{"compound": "Cu2ZnGeTe4", "space_group": "I-42m", "system": "+1.5% uniaxial strain along [001]", "method": "PET-OMat-S (machine-learned potential)", "strain energy per atom [meV atom⁻¹]": 0.764, "uniaxial tensile stress (negative in compression) [GPa]": 0.593}
{"compound": "WMoTe₄", "system": "sheet, -1.2% equibiaxial in-plane strain", "method": "CHGNet 0.3.0 (machine-learned potential)", "strain energy per atom [meV atom⁻¹]": 2.937, "avg. in-plane σ2D (tension > 0) [N/m]": -0.999}
{"compound": "La₂Al₃In", "space_group": "Pmm2", "system": "-1% biaxial strain parallel to (001)", "method": "PET-OMAD-S (machine-learned potential)", "strain energy per atom [meV atom⁻¹]": 1.532, "average of the two in-plane principal stresses (tension taken as positive) [GPa]": -1.024}
{"compound": "Li3Te4TaO12", "space_group": "P1", "system": "-1.5% biaxial strain in the (001) plane", "method": "SevenNet-0 (machine-learned potential)", "strain energy per atom [meV atom⁻¹]": 0.756, "average of the two in-plane principal stresses (tension taken as positive) [GPa]": -0.569}